Computed values

r2SCAN+rVV10 gives the O_{F} defect (next to 1 Co) in BiCo2F9 (P321) (on 1 of 27 sublattice sites) (remark: not the ground state; doubtful: the cells may differ in a second way, such as a distortion that only some of them made, so their differences needn't come from the stated change) a substitution energy E_sub of 1.5 eV.
r2SCAN+SOC predicts that the Zr_{Nb} defect in Nb6RhAu (Pm-3) (on 1 of 24 sublattice sites) (remark: doubtful: it includes the strain energy of another functional's geometry) has a substitution energy E_sub of -0.2 eV.
HSE06+D3(BJ) gives the I_{Te} defect (site 3 of 5) in Sb4SeTe5 (Cm) (on 1 of 15 sublattice sites) (remark: doubtful: it includes the strain energy of another functional's geometry) a substitution energy E_sub of 0.0 eV.
HSE predicts that Re substituting for Mn in Mn2Al (I4/mmm) (1 in 18) has a substitution energy E_sub of -1.8 eV.
r²SCAN predicts that O substituting for N in Ti4WC4N (R-3m) (1 in 4) has a substitution energy E_sub of -1.8 eV.
GGA-PBEsol gives Na substituting for Li in LiMnO4 (Cmcm) (1 in 8) a substitution energy E_sub of 0.3 eV.
r²SCAN predicts that the Si_{Ga} defect (next to 1 As and 3 P) in Ga6P2As3Sb (Pm) (on 1 of 12 sublattice sites) (remark: doubtful) has a substitution energy E_sub of 1.6 eV.
HSE gives the Sr_{Ba} defect (12-fold site) in Ba2Ta2O7 (Cmcm) (on 1 of 8 sublattice sites) (remark: doubtful: it includes the strain energy of another functional's geometry) a substitution energy E_sub of -0.1 eV.
r²SCAN predicts that the P_{Te} defect in hexagonal palladium monotelluride (on 1 of 16 sublattice sites) has a substitution energy E_sub of 0.6 eV.
r²SCAN predicts that the Ti_{Zr} defect (site 2 of 2) in SrHfZr2N4 (R3m) (on 1 of 8 sublattice sites) has a substitution energy E_sub of 0.7 eV.
PET-OMAD-S (machine-learned potential) gives the C_{B} defect in LaNi4B (P6/mmm) (on 1 of 6 sublattice sites) a substitution energy E_sub of 0.9 eV.
SevenNet-0 (machine-learned potential) gives the Br_{I} defect in Cs2CaCl2I2 (I4/mmm) (on 1 of 10 sublattice sites) a substitution energy E_sub of -0.5 eV.
LDA gives the Pb_{Al} defect in Ga4AlAs5 (I-4) (on 1 of 4 sublattice sites) (remark: doubtful) a substitution energy E_sub of 1.8 eV.
PET-OMat-S (machine-learned potential) gives Ni substituting for Cu in L12 AuCu3 (Pm-3m) (1 in 24) a substitution energy E_sub of 0.1 eV.
SevenNet-0+D3(BJ) (machine-learned potential) gives vanadium on the zinc site (site 2 of 4) in Cd3HgZn4Te8 (R3m) (on 1 of 12 sublattice sites) a substitution energy E_sub of 1.0 eV.
TM gives the Sn_{Nb} defect in Mg2ScNbO6 (R3) (on 1 of 4 sublattice sites) (remark: doubtful: it includes the strain energy of another functional's geometry) a substitution energy E_sub of 5.6 eV.
HSE gives the Pd_{Pt} defect in Y2Pt (Pnma) (on 1 of 8 sublattice sites) a substitution energy E_sub of 1.0 eV.
r2SCAN+SOC gives the N_{C} defect (next to 3 Ta and 3 Ti) in Ti2TaAlC2 (P-3m1) (on 1 of 16 sublattice sites) (remark: doubtful) a substitution energy E_sub of -1.2 eV.
GGA-PBEsol gives the B_{N} defect (next to 6 Nb) in ZrNb3N4 (P-6m2) (on 1 of 16 sublattice sites) a substitution energy E_sub of 1.9 eV.
MS0 predicts that Ag substituting for Cu in La2CoCuC (P4/mmm) (1 in 6) (remark: doubtful: it includes the strain energy of another functional's geometry) has a substitution energy E_sub of -0.4 eV.
HSE gives the Sb_{Rh} defect in VRh3 (Pm-3m) (on 1 of 24 sublattice sites) a substitution energy E_sub of -0.1 eV.
r²SCAN predicts that the Mn_{Ru} defect in RuNi7 (Fm-3m) (on 1 of 4 sublattice sites) has a substitution energy E_sub of -1.3 eV.
r²SCAN gives Cd substituting for Al in Fr2AlSb2 (C2/c) (1 in 6) a substitution energy E_sub of 0.9 eV.
r2SCAN+D3(BJ) gives Bi substituting for Se in AgSe2NbO7 (Cmcm) (1 in 8) a substitution energy E_sub of -0.8 eV.
r²SCAN gives the Ag_{In} defect in ScPtIn2 (Cmcm) (on 1 of 16 sublattice sites) a substitution energy E_sub of 0.6 eV.
r2SCAN+rVV10 predicts that the Ru_{Rh} defect (site 1 of 2) in RhSi3As2 (P1) (on 1 of 6 sublattice sites) has a substitution energy E_sub of 1.1 eV.
LDA predicts that the Au_{Zn} defect in Ti3WZn2 (P4/mmm) (on 1 of 8 sublattice sites) (remark: doubtful: it includes the strain energy of another functional's geometry) has a substitution energy E_sub of -0.5 eV.
GGA-PBEsol predicts that the Ga_{Pt} defect in fluorite-type platinum dialuminide (on 1 of 16 sublattice sites) (remark: doubtful) has a substitution energy E_sub of 2.1 eV.
r²SCAN predicts that the Zn_{Cu} defect in theta-CuGa2 (on 1 of 8 sublattice sites) (remark: doubtful) has a substitution energy E_sub of 0.5 eV.
PET-OMat-S (machine-learned potential) gives the Cr_{Fe} defect in FePd3 (P63/mmc) (on 1 of 6 sublattice sites) a substitution energy E_sub of 0.2 eV.
MACE-MPA-0 (machine-learned potential) predicts that the Cu_{Pt} defect (next to 4 Ge, 3 Pd and 3 Pt) in PdPt2NiGe2 (P3m1) (on 1 of 12 sublattice sites) has a substitution energy E_sub of 0.9 eV.
HSE predicts that the Bi_{Ge} defect (site 2 of 8) in Ge2Si (P1) (on 1 of 16 sublattice sites) (remark: doubtful) has a substitution energy E_sub of 1.6 eV.